Si40O40N18C10H14 model of amorphous SiOCN with 11 at.% hydrogen, reaction Si-C + HCl → Si-Cl + H-C of one molecule with one Si-C bond, at one 1.98 Å bond picked for a low product, with the attacked Si bonded to 2 O, 1 N and 1 C, and the leaving C to 2 H and 2 Si at angles of 97°, 109° and 140° to the bond; r2SCAN+rVV10 (remark: the glass is a bond-switching model); ZPE(pre-reaction complex) − ZPE(free molecule) − ZPE(empty glass): 0.05 eV; zero-point contribution to the energy of reaction (referenced to the isolated molecule and pristine glass): 0.17 eV